Simulation summary

the iron cobalt zinc carbide FeCo2ZnC (C2/m) was studied in r2SCAN, where its Fe-3d N(EF) per eV per Fe atom equals 0.49, its Co-3d N(EF) per eV per Co atom equals 0.45, its Zn-3d N(EF) per eV per Zn atom equals 0.008 and its C-2p N(EF) per eV per C atom equals 0.066. Within r2SCAN, the copper manganese chromium sulfide CuMn3Cr8S16 (R3m) is found to have an average atomic basin volume of copper from Bader analysis of 14.1 Å³, an average atomic basin volume of manganese from Bader analysis of 13.7 Å³, an average atomic basin volume of chromium from Bader analysis of 9.7 Å³ and an average atomic basin volume of sulfur from Bader analysis of 23.4 Å³. CaH2P2O7 (C2/c) was studied in r2SCAN, where its G equals 27.6 GPa, its modulus of elasticity equals 70.0 GPa, its Poisson's ratio equals 0.27, its crystal density equals 2.50 g cm⁻³, its bulk modulus of elasticity equals 47.4 GPa and its elastic anisotropy (universal index) equals 2.2. the Cu-In-Sn compound CuInSn4 (C2/c) was studied in r2SCAN, where its Cu–Cu nearest-neighbor distance equals 2.71 Å, its dNN(Cu–Sn) equals 2.77 Å and its In–In nearest-neighbor distance equals 3.00 Å. Within r2SCAN+rVV10, the francium zirconium bromide Fr2ZrBr6 (Fm-3m) is found to have an average net Bader charge per Fr atom of 0.87 e, an average net Bader charge per Zr atom of 2.28 e and an average net Bader charge per Br atom of -0.67 e. the calcium gold indium germanide Ca2Au3InGe4 (P-4m2) was studied in r2SCAN, where its E_form equals -0.43 eV/atom. In3SbSe2 (I4/mmm) was studied in r2SCAN+rVV10, where its dNN(In–Se) equals 2.78 Å and its dNN(In–Sb) equals 2.96 Å. Within r2SCAN, Zr4RhPt (Cmmm) is found to have an average net Bader charge per Rh atom of -1.60 e and an average net Bader charge per Pt atom of -1.93 e. LaPtBN (P4/nmm) was studied in r2SCAN, where its E_form equals -1.25 eV/atom. Ba3LaIn4 (P4/mmm) was studied in r2SCAN, where its dNN(La–In) equals 3.42 Å and its dNN(Ba–In) equals 3.66 Å. NaScSeS (R3m) was studied in r2SCAN shifted to the HSE06 gap, where its calculated excess of the optical onset over the energy gap equals 0.88 eV, its photon energy hν at the 10 per micron onset of direct absorption equals 3.31 eV, its direct absorption coefficient at 589 nm equals 0.00 per μm and its ideal solar cell efficiency η (thickness L = 0.5 μm, direct absorption) equals 1.8 %. FeNiRhIr (Pmm2) was studied in r2SCAN, where its fractional change in magnetic moment per fractional change in volume equals 0.95 and its bulk modulus of elasticity equals 242 GPa. Within r2SCAN, the Mg-Co-Pd-In compound Mg3CoPd2In3 (P-62m) is found to have a single-crystal elastic constant C11 of 135 GPa, a single-crystal elastic constant C12 of 69.2 GPa, a single-crystal elastic constant C13 of 56.3 GPa, a single-crystal elastic constant C33 of 107 GPa and a single-crystal elastic constant C44 of 44.4 GPa. Within r2SCAN, AuCu3-type YbPd3 is found to have a Vzz at the Yb nucleus of 0.00 ×10²¹ V/m², a Vzz at the Pd nucleus of -8.63 ×10²¹ V/m², a Pd quadrupolar asymmetry parameter ηQ of 0.00, an abs(CQ) for Pd of 138 MHz and a frequency of the uppermost Pd NQR line of 41.3 MHz. Within HSE06, Na2PSe2S (C2/m) is found to have a calculated electronic band gap of 2.89 eV. the Y-Rh-Ga compound Y6RhGa2 (P-62m) was studied in r2SCAN, where its number of electrons in occupied 4p states per Ga atom equals 2.6 and its occupied Ga 4p band centre relative to EF equals -1.42 eV. Within r2SCAN, the Ti-Pd-Zn compound TiPd6Zn5 (P2/m) is found to have a bare intraband plasma frequency ħω_p of 3.66 eV, a lowest bare plasma energy over all polarisations of 2.86 eV, a lowest plasmon energy of 11.29 eV, a LSPR quality factor −ε′/ε″ (λ = 633 nm) of 0.14, a solar absorptance of an opaque sample of 39 % and a T_vis of a 10 nm film of 20 %. Within r2SCAN+U, Ge2V2O7 (C2/c) is found to have a Vzz at the Ge nucleus of -3.93 ×10²¹ V/m², a Ge quadrupolar asymmetry parameter ηQ of 0.21, an abs(CQ) for Ge of 18.6 MHz, a frequency of the uppermost Ge NQR line of 3.09 MHz, a Vzz at the V nucleus of 9.33 ×10²¹ V/m² and a V quadrupolar asymmetry parameter ηQ of 0.84. the barium lanthanum cobalt oxide BaLaCoO4 (Cm) was studied in r2SCAN+U, where its G equals 58.7 GPa, its modulus of elasticity equals 153 GPa, its Poisson's ratio equals 0.30, its crystal density equals 6.74 g cm⁻³, its bulk modulus of elasticity equals 130 GPa and its elastic anisotropy (universal index) equals 0.28. Within r2SCAN+U, Bi2CoFeO6 (P4mm) is found to have a conduction-band effective mass of 2.60 m₀. LiCa2IO6 (P21/c) was studied in r2SCAN, where its density of states effective mass for electrons equals 0.97 m₀, its conduction-band effective DOS at room temperature equals 2.4e+19 per cm³, its energy separation to the next conduction band equals 0.64 eV, its hole eff. mass equals 11 m₀, its effective hole mass for density of states calculations equals 16 m₀ and its effective density of states for holes at room temperature equals 1.6e+21 per cm³. Within r2SCAN, NbFeIrGa (F-43m) is found to have a highest spin moment in any atom-centred sphere of 2.31 Bohr magnetons. As measured, BaFeF5 (phase not stated) has a density of 4.49 g/cm³ (tetragonal, directly measured density). the barium iron fluoride BaFeF5 (P21/c) was studied in r2SCAN+U, where its E above hull equals 0.0 meV/atom and its crystal density equals 4.46 g cm⁻³. Cs2PaW3O12 (R-3m) was studied in r2SCAN, where its bare intraband plasma frequency ħω_p equals 1.82 eV, its lowest bare plasma energy over all polarisations equals 1.70 eV, its lowest plasmon energy equals 0.97 eV, its optical transparency window width ΔE above the plasmon equals 2.58 eV, its solar absorptance of an opaque sample equals 82 % and its T_vis of a 10 nm film equals 95 %. Within r2SCAN, Ce2UNpN4 (P2/m) is found to have a number of electrons in occupied 5f states per U atom of 2.7, an occupied U 5f band centre relative to EF of -1.46 eV, a number of electrons in occupied 6d states per Np atom of 1.7, an occupied Np 6d band centre relative to EF of -3.21 eV, a number of electrons in occupied 5f states per Np atom of 3.9 and an occupied Np 5f band centre relative to EF of -1.27 eV. Rb4Ca3Cl10 (I4/mmm) was studied in r2SCAN with spin–orbit coupling, where its VB spin splitting equals 0.00 meV, its α (VB spin splitting) equals 0.00 eV Å, its SOC-induced conduction-band spin splitting equals 0.00 meV and its conduction-band spin-splitting coefficient α equals 0.00 eV Å. the Sc-Zr-Au-Zn compound Sc2ZrAu4Zn2 (Amm2) was studied in r2SCAN, where its average net Bader charge per Sc atom equals 1.67 e, its average net Bader charge per Zr atom equals 1.73 e, its average net Bader charge per Au atom equals -1.32 e and its average net Bader charge per Zn atom equals 0.10 e. La4ZnGaO (Cmcm) was studied in r2SCAN, where its average atomic basin volume of lanthanum from Bader analysis equals 26.5 Å³, its average atomic basin volume of zinc from Bader analysis equals 34.4 Å³, its average atomic basin volume of gallium from Bader analysis equals 36.9 Å³ and its average atomic basin volume of oxygen from Bader analysis equals 12.8 Å³. VMnIrZn (F-43m) was studied in r2SCAN, where its calculated electronic band gap equals 0.00 eV. Within r2SCAN, K2W3O9(TeO3) (P21/c) is found to have a dNN(W–O) of 1.74 Å, a dNN(Te–O) of 1.86 Å and a dNN(K–O) of 2.60 Å. Within r2SCAN, TiTa3W4 (Immm) is found to have an ε″ (interband, 3 eV) of 19 and an ε″ (interband, 5 eV) of 19. Sc2NiSi (P21/m) was studied in r2SCAN, where its Vzz at the Ni nucleus equals 7.25 ×10²¹ V/m², its Ni quadrupolar asymmetry parameter ηQ equals 0.39, its abs(CQ) for Ni equals 28.4 MHz, its frequency of the uppermost Ni NQR line equals 14.6 MHz, its Vzz at the Si nucleus equals 2.29 ×10²¹ V/m² and its Si quadrupolar asymmetry parameter ηQ equals 0.26.